Computed values

We ran r²SCAN on La2YAu2 in P4/mbm, No. 127 and found that its unscreened free-carrier plasma energy ħω_p is 2.66 eV, its minimum Drude plasma frequency over polarization directions is 2.58 eV, its lowest plasmon excitation energy is 11.77 eV, its −Re(ε)/Im(ε) at a wavelength of 633 nm is 0.83, its solar absorptance α_s (opaque) is 36 % and its luminous transmittance of a 10 nm thick film is 38 %. When WAl14 in P42/mnm, No. 136 is calculated with r²SCAN, the unscreened free-carrier plasma energy ħω_p is 4.40 eV, the minimum Drude plasma frequency over polarization directions is 4.07 eV, the lowest plasmon excitation energy is 16.81 eV, the −Re(ε)/Im(ε) at a wavelength of 633 nm is 0.52, the solar absorptance α_s (opaque) is 23 % and the luminous transmittance of a 10 nm thick film is 8 %. We ran r²SCAN on Cu3SnSe3S in Cm, No. 8 and found that its unscreened free-carrier plasma energy ħω_p is 2.92 eV, its lowest plasmon excitation energy is 16.69 eV, its solar absorptance α_s (opaque) is 69 %, its luminous transmittance of a 10 nm thick film is 63 %, its hyperbolic window width is 0.00 eV and its average interband contribution to Im(ε) in the 800–2500 nm range is 6.5. We ran r²SCAN on Rh3CuIn2 in P4/mmm, No. 123 and found that its unscreened free-carrier plasma energy ħω_p is 4.57 eV, its minimum Drude plasma frequency over polarization directions is 3.94 eV, its lowest plasmon excitation energy is 12.64 eV, its −Re(ε)/Im(ε) at a wavelength of 633 nm is 0.07, its solar absorptance α_s (opaque) is 41 % and its luminous transmittance of a 10 nm thick film is 24 %. We ran r²SCAN on Sr2IrPtN in P4/mmm and found that its unscreened free-carrier plasma energy ħω_p is 4.18 eV, its minimum Drude plasma frequency over polarization directions is 0.95 eV, its lowest plasmon excitation energy is 9.35 eV, its −Re(ε)/Im(ε) at a wavelength of 633 nm is 0.12, its solar absorptance α_s (opaque) is 45 % and its luminous transmittance of a 10 nm thick film is 37 %. When Ca2Pd5Zn2Ga in P4/mbm, No. 127 is calculated with r²SCAN, the unscreened free-carrier plasma energy ħω_p is 4.34 eV, the minimum Drude plasma frequency over polarization directions is 3.66 eV, the lowest plasmon excitation energy is 10.14 eV, the −Re(ε)/Im(ε) at a wavelength of 633 nm is 0.71, the solar absorptance α_s (opaque) is 37 % and the luminous transmittance of a 10 nm thick film is 37 %. We ran r²SCAN on Rh2TaGe in Cmcm and found that its unscreened free-carrier plasma energy ħω_p is 3.72 eV, its minimum Drude plasma frequency over polarization directions is 2.34 eV, its lowest plasmon excitation energy is 20.85 eV, its solar absorptance α_s (opaque) is 47 %, its luminous transmittance of a 10 nm thick film is 18 % and its hyperbolic window width is 0.00 eV. When Sc2PtCu in Fm-3m, No. 225 is calculated with r²SCAN, the unscreened free-carrier plasma energy ħω_p is 5.40 eV, the lowest plasmon excitation energy is 12.88 eV, the −Re(ε)/Im(ε) at a wavelength of 633 nm is 0.56, the solar absorptance α_s (opaque) is 40 %, the luminous transmittance of a 10 nm thick film is 56 % and the average interband contribution to Im(ε) in the 800–2500 nm range is 31. When Sr2CuSn6 in Amm2, No. 38 is calculated with r²SCAN, the unscreened free-carrier plasma energy ħω_p is 4.52 eV, the minimum Drude plasma frequency over polarization directions is 1.55 eV, the lowest plasmon excitation energy is 12.48 eV, the −Re(ε)/Im(ε) at a wavelength of 633 nm is 0.20, the solar absorptance α_s (opaque) is 36 % and the luminous transmittance of a 10 nm thick film is 26 %. When Sr2Au2In3 in C2/m, No. 12 is calculated with r²SCAN, the unscreened free-carrier plasma energy ħω_p is 4.44 eV, the minimum Drude plasma frequency over polarization directions is 3.33 eV, the lowest plasmon excitation energy is 10.56 eV, the −Re(ε)/Im(ε) at a wavelength of 633 nm is 0.64, the solar absorptance α_s (opaque) is 33 % and the luminous transmittance of a 10 nm thick film is 29 %. We ran r²SCAN on BaPtZn in Pnma and found that its unscreened free-carrier plasma energy ħω_p is 3.27 eV, its minimum Drude plasma frequency over polarization directions is 2.82 eV, its lowest plasmon excitation energy is 9.61 eV, its −Re(ε)/Im(ε) at a wavelength of 633 nm is 0.39, its solar absorptance α_s (opaque) is 46 % and its luminous transmittance of a 10 nm thick film is 39 %. We ran r²SCAN on TmNiGe in Pnma, No. 62 and found that its unscreened free-carrier plasma energy ħω_p is 3.73 eV, its minimum Drude plasma frequency over polarization directions is 3.31 eV, its lowest plasmon excitation energy is 16.45 eV, its solar absorptance α_s (opaque) is 51 %, its luminous transmittance of a 10 nm thick film is 32 % and its hyperbolic window width is 0.00 eV.